transition-state theory on rev-vdW-DF2//r2SCAN+rVV10 predicts that the reaction Ru(tmm)(CO)3 → Ru(tmm)(CO)2* + CO (Ru(tmm)(CO)3 = tricarbonyl(trimethylenemethane)ruthenium) at a full inhibitor layer of (dimethylamino)trimethylsilane (bound by SiMe3(NMe2) → SiC3H9* + C2H6N*; 0.8 per nm²) on bare amorphous HfO2 (1.19 nm² cell, gas at 10 Pa) (remark: not checked against measurements; one patch of a glass that a learned potential made; with estimated vibrations) has a lg(r_net / s⁻¹) per site, competing pathways excluded, T = 150 °C of -11.9, a lg(r_net / s⁻¹) per site, competing pathways excluded, T = 250 °C of -9.8 and a lg(r_net / s⁻¹) per site, competing pathways excluded, T = 350 °C of -8.3.
transition-state theory on rev-vdW-DF2//r2SCAN+rVV10 predicts that the reaction C2H5S* → C2H4 + S* + H* at a full inhibitor layer of diethyl sulfide (bound by Et2S → C2H5S* + C2H5*; 2.2 per nm²) on pristine TiN(100) (1.78 nm² cell) (remark: r2SCAN+rVV10 missed its lab check on layers' densities and losses; with estimated vibrations) has a lg(r_net / s⁻¹) per site, competing pathways excluded, T = 150 °C of -8.6, a lg(r_net / s⁻¹) per site, competing pathways excluded, T = 250 °C of -4.3, a lg(r_net / s⁻¹) per site, competing pathways excluded, T = 350 °C of -1.5 and a lg(r_net / s⁻¹) per site, competing pathways excluded, T = 450 °C of 0.6.
transition-state theory on optB88-vdW//r2SCAN+rVV10 predicts that the reaction Hf(NMe2)4 → C8H23HfN4* + H* (by C-H scission; Hf(NMe2)4 = tetrakis(dimethylamido)hafnium) at a full inhibitor layer of phenol (bound by phenol → C6H5O* + ½ H2; 2.7 per nm²), less one molecule per cell, on clean (110) surface of tungsten (1.48 nm² cell, gas at 10 Pa) (remark: not checked against measurements; an unconfirmed saddle; assumes that the H is carried off; its electronic state is in doubt; with estimated vibrations) has a lg(r_net / s⁻¹) per site, competing pathways excluded, T = 150 °C of -0.3, a lg(r_net / s⁻¹) per site, competing pathways excluded, T = 250 °C of -1.6 and a lg(r_net / s⁻¹) per site, competing pathways excluded, T = 350 °C of -2.4.
transition-state theory on optB88-vdW//r2SCAN+rVV10 gives the reaction [C8H20NSi]* + Ru(EtCp)2 → EtCp* + [C8H20NSi]Ru(EtCp)* (Ru(EtCp)2 = bis(ethylcyclopentadienyl)ruthenium) at a full inhibitor layer of butyl(dimethylamino)dimethylsilane (bound by SiMe2(nBu)(NMe2) → SiC8H20N* + ½ H2; 1.3 per nm²), less one molecule per cell, on clean (111) surface of copper (1.48 nm² cell, gas at 10 Pa) (remark: not checked against measurements; from a constrained structure, not a true saddle; the final products' energy is unknown; with estimated vibrations) a lg(r_net / s⁻¹) per site, competing pathways excluded, T = 150 °C of -39.7, a lg(r_net / s⁻¹) per site, competing pathways excluded, T = 250 °C of -32.2 and a lg(r_net / s⁻¹) per site, competing pathways excluded, T = 350 °C of -27.1.
transition-state theory on optB88-vdW//r2SCAN+rVV10 predicts that the reaction Ru(C5H5)* + H2 → RuH(C5H5)* + H* (with that H on an atom that held the fragment) on β-Si3N4(0001) with 6.0 OH and 6.0 NH per nm², carrying the product of O-H* + RuCp2 → O-Ru(C5H5)* + CpH (1.50 nm² cell, gas at 10 Pa) (remark: not checked against measurements; a higher saddle may lie on the way; an unconfirmed saddle; from a constrained structure, not a true saddle; the product can fall back, so it assumes a further step that takes 1 s; the slab has a lower form) has a lg(r_net / s⁻¹) per site, competing pathways excluded, T = 150 °C of -12.7, a lg(r_net / s⁻¹) per site, competing pathways excluded, T = 250 °C of -12.4, a lg(r_net / s⁻¹) per site, competing pathways excluded, T = 350 °C of -12.2 and a lg(r_net / s⁻¹) per site, competing pathways excluded, T = 450 °C of -12.1.
transition-state theory on rev-vdW-DF2//r2SCAN+rVV10 gives the reaction Ru(EtCp)2 → C14H17Ru* + H* (by C-H scission; Ru(EtCp)2 = bis(ethylcyclopentadienyl)ruthenium) at a full inhibitor layer of (dimethylamino)dimethyl(3,3,3-trifluoropropyl)silane (bound by SiMe2(C2H4CF3)(NMe2) → SiC7H15NF3* + ½ H2; 1.9 per nm²) on clean (0001) surface of ruthenium (1.57 nm² cell, gas at 10 Pa) (remark: not checked against measurements; an unconfirmed saddle; assumes that the H is carried off; may include the layer's own decomposition; other bonds change too; the inhibitors move aside, over an unknown barrier; the true top may be higher; with estimated vibrations) a lg(r_net / s⁻¹) per site, competing pathways excluded, T = 150 °C of 4.2, a lg(r_net / s⁻¹) per site, competing pathways excluded, T = 250 °C of 4.1 and a lg(r_net / s⁻¹) per site, competing pathways excluded, T = 350 °C of 4.1.
transition-state theory on ωB97M-V//r2SCAN+rVV10 gives the reaction C8H11O2Si* + H2 → C8H12O2Si + H* at a full inhibitor layer of trimethoxy(phenyl)silane (bound by SiPh(OMe)3 + H* → SiC8H11O2* + CH4O; 1.8 per nm²) on amorphous Al2O3 with 7.2 OH per nm² (1.11 nm² cell, gas at 10 Pa) (remark: r2SCAN+rVV10 missed its lab check on layers' densities and losses; a higher saddle may lie on the way; one patch of a glass that a learned potential made; the slab has a lower form) a lg(r_net / s⁻¹) per site, competing pathways excluded, T = 150 °C of -23.1, a lg(r_net / s⁻¹) per site, competing pathways excluded, T = 250 °C of -18.3, a lg(r_net / s⁻¹) per site, competing pathways excluded, T = 350 °C of -15.0 and a lg(r_net / s⁻¹) per site, competing pathways excluded, T = 450 °C of -12.7.
transition-state theory on rev-vdW-DF2//r2SCAN+rVV10 predicts that the reaction O-[C3H9Si]* + HfCl4 → O-HfCl3* + [C3H9Si]Cl at a full inhibitor layer of (dimethylamino)trimethylsilane (bound by SiMe3(NMe2) + H* → SiC3H9* + C2H7N; 2.8 per nm²), less one molecule per cell, on hydroxylated wurtzite ZnO(0001), with 5.6 bridging OH per nm² (1.44 nm² cell, gas at 10 Pa) (remark: not checked against measurements; an unconfirmed saddle; other bonds change too; the polar slab has an unscreened field; with estimated vibrations) has a lg(r_net / s⁻¹) per site, competing pathways excluded, T = 150 °C of -15.1, a lg(r_net / s⁻¹) per site, competing pathways excluded, T = 250 °C of -9.7 and a lg(r_net / s⁻¹) per site, competing pathways excluded, T = 350 °C of -6.0.
transition-state theory on ωB97M-V//r2SCAN+rVV10 gives the reaction O-[C3H9Si]* + Mn(iPr-amd)2 → O-Mn(iPr-amd)* + [C3H9Si]iPr-amd (Mn(iPr-amd)2 = bis(N,N'-diisopropylacetamidinato)manganese) at a full inhibitor layer of (dimethylamino)trimethylsilane (bound by SiMe3(NMe2) + H* → SiC3H9* + C2H7N; 2.8 per nm²) on amorphous SiO2 with 4.1 OH per nm² (1.45 nm² cell, gas at 10 Pa) (remark: not checked against measurements; a higher saddle may lie on the way; an unconfirmed saddle; one patch of a glass that a learned potential made; the slab has a lower form; with estimated vibrations) a lg(r_net / s⁻¹) per site, competing pathways excluded, T = 150 °C of -33.1, a lg(r_net / s⁻¹) per site, competing pathways excluded, T = 250 °C of -28.1 and a lg(r_net / s⁻¹) per site, competing pathways excluded, T = 350 °C of -24.7.
transition-state theory on r2SCAN+rVV10 predicts that the reaction Si(nPr)(OMe)3 → Si(nPr)(OMe)2* + OMe* (with one of the surface's OH pulled off it and onto the Si; Si(nPr)(OMe)3 = trimethoxy(propyl)silane) on hydroxylated monoclinic ZrO2(-111), with 4.5 bridging OH per nm² (1.33 nm² cell, gas at 10 Pa) (remark: this method missed its lab check on sticking probabilities; a higher saddle may lie on the way; includes a rearrangement of the surface; the product can fall back, so it assumes a further step that takes 1 s; with estimated vibrations) has a lg(r_net / s⁻¹) per site, competing pathways excluded, T = 150 °C of -4.6, a lg(r_net / s⁻¹) per site, competing pathways excluded, T = 250 °C of -3.7, a lg(r_net / s⁻¹) per site, competing pathways excluded, T = 350 °C of -5.1 and a lg(r_net / s⁻¹) per site, competing pathways excluded, T = 450 °C of -7.1.
transition-state theory on HSE06-D3(BJ)//r2SCAN+rVV10 predicts that the reaction MoCl5 → MoCl4* + Cl* at a full inhibitor layer of ethanol (bound by EtOH + OH* → C2H5O* + H2O; 4.7 per nm²) on amorphous Ta2O5 with 4.7 OH per nm² (1.27 nm² cell, gas at 10 Pa) (remark: not checked against measurements; an unconfirmed saddle; in the adsorbed product the ligand only bridges to the surface; one patch of a glass that a learned potential made; the product can fall back, so it assumes a further step that takes 1 s; the slab has a lower form; with estimated vibrations) has a lg(r_net / s⁻¹) per site, competing pathways excluded, T = 550 °C of -12.1.